Simulation summary

Task: estimate the r2SCAN on r2SCAN+rVV10 geometries result for a C atom (in C9H24NO3Si, which has no bond to the surface; bonded to 2 H, N and C) of reacted (3-aminopropyl)triethoxysilane (turned into C9H24NO3Si (with H from the slab, with no bond to the surface)) on Ru(0001) fully covered with fcc-site H (surface coverage 0.63 nm⁻²) (remark: other products may be lower).
Answer: Bader effective charge of carbon in the ground state 0.26 e

Q: What does r2SCAN+rVV10//rev-vdW-DF2 give for the reaction Al(CH3CH(CH2)CH3)2(CH2CHCH2)* → Al(CH3CH(CH2)CH3)(CH2CHCH2)* + CH3CH(CH2)CH3* on Al/Rh-terminated RhAl(110) (remark: the same calculation in rev-vdW-DF2 missed its lab check; no saddle was found on the path)?
A: The barrier along the proposed path, relative to the gas-phase reactant is -2.71 eV.